Calculated properties

formula, symmetry, case, theory, remark, "local magnetic moment on the Ru atom in charge state -1, within its PAW sphere [Bohr magnetons]"
Pb2ZrTiO6, R3m, Ru on Zr's site, r2SCAN, the spin is unsure, 0.81